Calculated properties

Within r²SCAN+rVV10, the band of the O-H stretch of OH bonded to Si (one mode per cell) at the reacting site before the step O-SiMe3* + SiCl4 → O-SiCl3* + SiMe3Cl (earlier: SiMe3(NMe2) binds at O-H and loses NMe2 as HNMe2) on Q³ α-cristobalite SiO₂(101) surface (4.9 SiOH nm⁻²) (computational cell 1.6 nm² in area) (remark: not checked against measurements) is found to have an infrared intensity (per cell, field normal to the surface) of 31 km/mol.